* fluorine in-diffusion at the N-terminated ε-TaN(10-11) surface, fluorine at 1.2 atoms per nm², moving from its lowest energy minimum at depths up to 2.15 Å to its lowest at depths of 2.15 to 4.3 Å: RPBE on rescaled rev-vdW-DF2 geometries (remark: not checked against measurements; metastable, as a structure with a displaced host atom lies lower; the saddle leads to a state with a displaced host atom; not the effective barrier, as the route passes a lower minimum that would trap the atom) transition-state energy relative to the initial state, excluding zero-point energy 1.93 eV